Calculated properties

ordered Sc0.75Al0.25N (space group Pm-3m, No. 221) by DFT-r2SCAN -> frequency of the highest optical mode at Γ in the computed cell 579.5 cm-1, mixing enthalpy with respect to Fm-3m ScN and Fm-3m AlN 146.0 meV per atom
C3 Ge5 (space group P-43m, No. 215) by DFT (LDA) -> calculated energy gap 0.0 eV